Calculated properties

LiMgInTeO6 (R3, No. 146); DFT (r2SCAN); cell volume per atom 11 Å³ per atom
Li2HgSiO4 (Pmn2_1, No. 31); DFT (r2SCAN); formation energy -2.1 eV per atom
Sr16Ca7AlTaW7O48 (P1, No. 1); r2SCANh; calculated bandgap 4.1 eV
CdIn2SnAs4 (I-42m, No. 121), (110)-oriented surface; r2SCAN+rVV10; specific surface energy 0.7 J/m²
Hg2ZnS3 (Cmc2_1, No. 36); HSE06 with spin-orbit coupling; minimum direct gap minus fundamental gap from HSE06 with spin-orbit coupling 0.00 eV; SOC-induced band gap narrowing (HSE06) 0.01 eV
Cs2Ba3Au18 (R-3m, No. 166); r2SCAN+rVV10; shear modulus of elasticity 17 GPa; elastic modulus (E) 45 GPa
KYMgGe2Se6 (P312); hybrid DFT (HSE06); calculated bandgap 2.7 eV
Nb5Ge4 (P1, No. 1), compare: mixture; BEEF-vdW; BEEF-vdW formation energy -0.328 eV per atom; standard deviation σ_BEEF of the formation energy E_f 0.131 eV per atom; spread of ΔE = E − E(competing-phase mixture) 28 meV per atom; fraction of ensemble samples in which its formation from the competing phases is energetically favourable 0.00 %